{"compound": "zincblende SiGe", "system": "substitutional Zn impurity at the Si site (Zn_Si), an ordered alloy, charge 0, spin 1, about C3v symmetry, nucleus: Ge with 3 Si at 2.37 to 2.40 Å and 1 Zn at 2.46 Å, with the most spin, mean of 3 alike", "method": "HSE", "remark": "probably depends on the cell's size; the isotropic part lacks core polarization", "principal ⁷³Ge hyperfine value (smallest in size) [MHz]": -6.22, "principal ⁷³Ge hyperfine value (middle in size) [MHz]": -6.85, "principal ⁷³Ge hyperfine value (largest in size) [MHz]": -21.0}
{"compound": "OH-terminated 4H-SiC(0001) (one OH per surface Si)", "system": "reaction O-H* + SiH3(NiPr2) → O-SiH3* + HNiPr2 (first ligand exchange), lateral cell area of 0.98 nm²", "method": "HSE06-D3(BJ)//r2SCAN+rVV10", "remark": "not checked against measurements; on the hexagonally stacked one of this polytype's two terraces; the by-product is still bonded", "reaction energy (from the separated reactants to the adsorbed products, before desorption) [eV]": -0.37}